r²SCAN + SOC predicts that AgAuIn2O4 (P-6m2) (remark: The undoped crystal's own electrons and holes change the coefficient by 10 μV/K or more up to 10²⁰ per cm³ at 300 K, up to 10²¹ at 600 K and up to 10²¹ at 900 K, and the second set's often at heavier doping and lower temperature too. Those values hang on the overlap, and on giving electrons and holes the same relaxation time. r2SCAN can close a real gap. HSE06 gives these bands a gap of 0.59 eV) has a relaxation-time-normalized electrical conductivity of the undoped crystal parallel to the a axis at 300 K of 7.3 ×10¹⁸ per Ω m s, a relaxation-time-normalized electrical conductivity of the undoped crystal parallel to the a axis at 600 K of 12 ×10¹⁸ per Ω m s, a relaxation-time-normalized electrical conductivity of the undoped crystal parallel to the a axis at 900 K of 17 ×10¹⁸ per Ω m s, an intrinsic c-axis conductivity normalised by the relaxation time τ at 300 K of 4.5 ×10¹⁸ per Ω m s, an intrinsic c-axis conductivity normalised by the relaxation time τ at 600 K of 7.8 ×10¹⁸ per Ω m s and an intrinsic c-axis conductivity normalised by the relaxation time τ at 900 K of 11 ×10¹⁸ per Ω m s.